DFT results

Crystal & Space group & Case & Theory & Result \\
\hline
CdGeRb$_2$Te$_4$ & Fddd & - & hybrid DFT (HSE06) & calculated band gap 1.46 eV \\
As$_4$Ca$_4$FNa$_5$O$_{16}$ & I-4 & - & DFT-PBEsol & average linear CTE at 300 K from full quasi-harmonic PBEsol calculations 22.5 ×10⁻⁶ K⁻¹; fraction of the positive contribution to thermal expansion canceled by modes with negative Grüneisen parameters at 300 K (PBEsol) 0.00 % \\
NaO$_6$ReSrTi & P4mm & - & DFT (r2SCAN) & enthalpy of formation -2.62 eV/atom \\
AlCuMg$_2$S$_4$ & Pmn2$_1$ & - & r²SCAN, of the electrons alone, at long wavelengths & birefringence Δn 0.049; index of refraction 2.171 \\
Ba$_5$Bi$_6$O$_{18}$ & P1 & - & DFT (r2SCAN) & energy width ΔE of the transparent range above the lowest plasmon resonance 0.37 eV; hyperbolic bandwidth 0.61 eV; CIE 1976 a,b chroma 6; CIE L* 43; a* (CIE 1976 L*a*b*) -3; CIELAB b* -5 \\
NaNbO$_2$ & P6$_3$/mmc & - & a fit to the RPA's screening (on r²SCAN's bands) & screening parameter μ 1.39 Å⁻¹ \\
Hf$_3$O$_8$Pb & P2 & - & G0W0 with spin-orbit coupling & calculated band gap 4.41 eV \\
MgO$_3$Pd & R3c & - & Meep, on r²SCAN with the gap of HSE06 & wire-grid PER at 193 nm 6.9 dB; wire-grid transmittance T at λ = 193 nm 23 % \\
BaPdS & P2$_1$3 & (110) surface plane & DFT-PBEsol & ionization potential (IP) 2.08 eV \\
BiPbTe$_2$ & R-3m & - & DFT (r2SCAN) & enthalpy of formation -0.22 eV/atom \\
NO$_2$Ti$_2$ & C2/m & - & DFT (r2SCAN) & energy width ΔE of the transparent range above the lowest plasmon resonance 0.00 eV; hyperbolic bandwidth 0.15 eV; CIE 1976 a,b chroma 11; CIE L* 52; a* (CIE 1976 L*a*b*) 1; CIELAB b* 11 \\
Na$_4$O$_5$Te & P-1 & - & DFT (r2SCAN) & B$_0$ 66 GPa \\